First-principles data

single Rh adatom at an Ni-substituted B-type step of Rh(111), with every second edge atom replaced by Ni
functional: transition-state theory on r²SCAN+rVV10 with PBEsol's prefactor
remark: this method missed its lab check on barriers; functionals disagree on its spin; the slab's magnetism may be an artefact; the added element's arrangement is assumed
jump rate per path parallel to the step at its foot, 25 °C: 460 s⁻¹
jump rate per path parallel to the step at its foot, 100 °C: 37000 s⁻¹
jump rate per path parallel to the step at its foot, 250 °C: 5.6e+06 s⁻¹
jump rate per path parallel to the step at its foot, 400 °C: 9e+07 s⁻¹

amorphous InGaZnO4 (cooled at 3 K/ps), metal atom (of those within 4 Å) whose 1s level changes most at an O vacancy (charge +2)
functional: HSE06 ΔSCF on r²SCAN geometries
remark: not checked against measurements; a learned potential made the glass; without the cell's charged background, about 0.2 eV higher per unit of positive charge; some sites aren't minima in HSE06; some sites include a lasting rearrangement of the glass
Ga 2p ⟨ΔEb⟩ over 6 Ga sites (zero at the mean Ga binding energy of the film without defects): 0.44 eV
minimum Ga 2p core-level binding-energy shift over 6 Ga sites (relative to the Ga mean in the defect-free film): -0.46 eV
shift in Ga 2p core-electron binding energy (ΔCEBE) from the Ga average of the film without defects, maximum of 6 gallium sites: 1.06 eV

MoI2(a) + H(a) → MoI(a) + HI(a) step on a β-Mo2N(001) slab with both Mo and N in the terminating layer
functional: RPBE//rev-vdW-DF2
remark: this method puts whole depositions too far uphill; the program warned about an electronic state
ΔE of reaction with adsorbates at infinite separation: 2.23 eV

C-doped GaAs (F-43m, 6.9×10²⁰ cm⁻³, 3.12% of Ga sites substituted), non-SOC calculation, ordered array of neutral impurities, host at its undoped r2SCAN lattice constants
functional: LAK on r²SCAN geometries
remark: not checked against measurements; the conduction band edge is ill-defined
energy shift on doping of the lowest component of the split conduction band minimum: -0.878 eV
spectral weight of the lowest level formed by splitting of the conduction band edge Ec: 28 %
energy shift on doping of the second-lowest component of the split conduction band minimum: 0.121 eV
unfolded spectral weight of the second-lowest component of the split conduction band minimum: 62 %

LiNbO3-type LiTaO3, interstitial tungsten atom
functional: DD-RSH-CAM
remark: a lower state may be missing; spin-orbit coupling matters here, and is left out; less sure for a partly filled d or f shell; the guest may have taken a host atom's site; this method missed its lab check
transition level ε(2+/+) measured from the VBM: 5.37 eV
transition level ε(2+/+) measured down from the CBM: 1.26 eV

an isolated pair of neutral Pd and Ir atoms, lowest electronic state found, relative to the separate atoms
functional: scalar-relativistic MP2
remark: not checked against measurements
interaction energy ΔE_int at 0.4 Å: 7940.4 eV
interaction energy ΔE_int at 1 Å: 254.3 eV

single Pt adatom on H-terminated Si(111) (one H per surface Si atom)
functional: r²SCAN+rVV10
remark: it lies within the top layers, so is no ordinary adatom
minimum adatom–Si distance in the ground-state adsorption geometry: 2.39 Å
had at the global-minimum site (zero at the clean surface's outermost atom): -1.55 Å
abs(ms) of the adatom from Hirshfeld partitioning, lowest-energy adsorption site: 0.00 μ_B

V_O defect in the interface region of a-Al2O3 on a-InGa3Zn2O8, interface 2, depth 6.5 Å into a-InGa3Zn2O8, CN(Ga) = 1, CN(In) = 2, CN(Zn) = 1
functional: TASK
remark: one site in one model; shallow levels aren't counted; a nearby site is lower; a lower state of another sort isn't counted; a lower structure may be missing
energetically favored charge state with the Fermi level at the top of the valence band of amorphous InGa3Zn2O8: 2 e
defect charge state with the Fermi level at the conduction band edge of amorphous InGa3Zn2O8: 0.00 e